[rev-vdW-DF2] reaction Ni(Me-amd)2* → Ni(CH3NC(CH3)NCH2)(Me-amd)* + H* on Ni/Si-terminated NiSi(010) (axes b < a < c), Me-amd: N,N'-dimethylacetamidinate (remark: the surface itself rearranges; the barrier may be too low, as DFT didn't follow the whole path): C-H distance in the transition state (breaking bond) = 2.10 Å, magnitude of the transition state's imaginary frequency (rigid slab) = 130 cm-1, net Bader charge on the adsorbate in the transition state = -1.49 e, zero-point correction to the forward barrier = -0.18 eV
[DFT-r2SCAN] amorphous InZnO_x (In/Zn = 1/2), O atom (bonded to 1 In and 4 Zn; to 1 In and 3 Zn without the defect; 3.79 Å from the defect) at an O vacancy holding one H (charge +1; as H on metal; the missing O was bonded to 3 In and 2 Zn; nearest metals Zn at 1.9 Å, In at 2.1 Å, In at 2.5 Å, In at 2.7 Å and Zn at 2.7 Å) (remark: such values missed their lab check; a learned potential made the glass): quadrupole coupling C_Q of ¹⁷O = 2.02 MHz, field-gradient asymmetry η = 0.66
[r²SCAN on r²SCAN+rVV10 geometries] SiO2(101) (α-cristobalite, single SiOH: 4.9 nm⁻²), C atom (in C5H14OSbSiTe; bonded to 3 H and C) of the adsorbed product of the step O-Sb(OEt)2* + Te(SiMe3)2 → O-Sb(OEt)(Te(SiMe3))* + SiMe3(OEt) (earlier: Sb(OEt)3 binds at O-H and loses OEt as EtOH), adsorption density 0.61 nm⁻² (remark: the product may have lower forms): Bader charge of C (ground state) = 0.07 e
[LAK with a full core hole on r²SCAN geometries] non-crystalline Ga2O3, O atom (neighbours Ga at 1.81 Å (which has 4 O), Ga at 1.94 Å (6 O), Ga at 2.00 Å (6 O)), defect-free, melt-quenched sample 5, broadened by 1 eV, energy scale aligned to the experimental peak of ZnO (remark: such values missed their lab check; a learned potential made the glass): onset of the O K-edge absorption (where the cross-section reaches 0.25 Mb) = 532.18 eV, centroid of the O K-edge absorption (over 528 to 548 eV) = 538.80 eV, peak energy of the O K-edge absorption (1st of 3 peaks) = 534.5 eV, peak energy of the O K-edge absorption (2nd of 3 peaks) = 539.4 eV, peak energy of the O K-edge absorption (3rd of 3 peaks) = 544.1 eV